Calculated properties

HISS gives the Zn_Ga defect in β-Ga₂O₃ (space group No. 12) (on Ga bonded to 4 O at 1.84 Å on average, magnetization 2 μB per cell at charge +1 and 1 μB per cell at charge 0, not the lowest-energy form at charge 0) (remark: the host also self-traps holes; such barriers missed their lab check, and real ones can be far lower) a classical h⁺ capture barrier (CCD curve crossing, q_initial = 0) of 0.00 eV and a Marcus activation energy for hole capture by the defect in charge state 0 of 0.00 eV.